Simulation summary

r²SCAN+rVV10 predicts that Cs3Y2Br9 (R-3c) has an E_above_hull of 0.0 meV/atom, an E_coh per atom of 3.91 eV/atom and a density of 4.26 g/cm3.